Simulation summary

| Compound | Symmetry | Theory | Formation energy [eV atom⁻¹] | experiment |
|---|---|---|---|---|
| BiNi2O4 | Fd-3m | r²SCAN | -1.1 | - |
| ordered Hg0.25Zn0.75Te | Pmn2_1, No. 31 | r2SCAN+rVV10 | -0.4 | - |
| CsRbCd2Al2Te6 | C2/c | r²SCAN | -0.9 | - |
| LiCaCuSiS4 | P31 | r²SCAN | -1.3 | - |
| ordered Hf0.5Zr0.5N | P6_3/mmc, No. 194 | r²SCAN | -2.0 | - |
| MgRuSe4 | P21/c | r²SCAN | -0.7 | - |
| ordered Hg0.25Cd0.75Se | Pmn2_1, No. 31 | r2SCAN+rVV10 | -0.6 | - |
| Zr5Pt2Pb | Cmcm, No. 63 | r²SCAN | -0.7 | - |
| KNbS2 | P-6m2 | r2SCAN+rVV10 | -1.4 | - |
| Cs7CuPb8 | Pa-3, No. 205 | r2SCAN+rVV10 | -0.3 | - |
| SrNb2CN2 | P6_3/mmc, No. 194 | r²SCAN | -1.0 | - |
| LuAu2ScSe2S2 | Pmc2_1, No. 26 | r2SCANh | -1.4 | - |
| Cd2ZnBe7Te10 | P1 | r2SCAN+rVV10 | -0.5 | - |
| SmMn2O5 | Pbam | r2SCAN+U | -2.7 | - |
| TmOs2Si2 | I4/mmm | r²SCAN | -0.8 | - |
| BaTe2O4F2·H2O | C2/c, No. 15 | r2SCAN+rVV10 | -1.8 | - |
| Cu2AgSi3P3S3 | P31m | r²SCAN | -0.4 | - |
| YCo3O6 | Cmcm, No. 63 | r²SCAN | -2.0 | - |
| ordered InAs0.25P0.75 | I-42m, No. 121 | r2SCAN+rVV10 | -0.4 | - |
| indium sulphide (In2S3) | R-3m, No. 166 | r2SCAN+rVV10 | -0.7 | In2S3 (I41/amd): formation enthalpy -355.8 kJ/mol (298 K) |
| K3Co4As4 | I-43m, No. 217 | r²SCAN | -0.2 | - |
| CaSnSCl2 | Imm2, No. 44 | r2SCAN+rVV10 | -1.7 | - |
| TiTa2 | P-3m1, No. 164 | r2SCAN+rVV10 | 0.1 | - |
| Ba3AlN3 | C2/m | r²SCAN | -0.9 | - |